Q: What does DFT-PBEsol give for rhombohedral Hg$_3$Be$_2$S$_5$ (R3m, No. 160) (uniaxial [0001] strain of -1%)?
A: The strain-induced change in total energy is 0.750 meV atom⁻¹ and the stress along the uniaxial loading direction (positive for tension) is -1.141 GPa.

Q: What does HSE06+D3 give for trigonal Hf$_2$ZrSn$_2$Se$_{10}$ (P$\bar{3}$m1, No. 164) (-2% (0001) biaxial strain)?
A: The ε$_{zz}$ (z normal to the (0001) plane) is 0.973 %.

Q: What does PET-MAD-S 1.6 (machine-learned potential) give for cubic KHgCl$_3$ (Pm$\bar{3}$m, No. 221)?
A: The longitudinal sound velocity v$_l$ (polycrystalline) is 3.517 km/s, the polycrystalline transverse sound velocity is 1.751 km/s and the Debye temperature Θ$_D$ from the average sound velocity is 189.9 K.

Task: estimate the SOGGA result for trigonal ordered TiMoS$_{0.5}$Se$_{3.5}$ (P3m1, No. 156).
Answer: DOS near E$_F$ (about ±0.4 eV) 0.299 states/eV per atom

Q: What does HSE06+D3 give for TiP2O6F2 (P-3) (at 1.5 GPa)?
A: The unit-cell edge length a is 5.163 Å, the cell length c is 5.893 Å, the theoretical density is 2.976 g cm⁻³, the ⟨d$_{NN}$⟩ is 1.545 Å, the shortest O nearest-neighbour distance is 1.499 Å and the maximum first-shell O–neighbour separation r$_{max}$ is 1.499 Å.

Q: What does SevenNet-0 (machine-learned potential) give for trigonal Co$_2$PtAl$_3$ (P3m1, No. 156)?
A: The incompressibility is 139 GPa.

Task: estimate the EAM (force field) result for Ti5Mo4Ni (P4/mmm).
Answer: incompressibility 161 GPa

Q: What does DFT-HSE06 give for tetragonal B$_2$CS (I$\bar{4}$2d, No. 122)?
A: The V/N is 9 Å³/atom.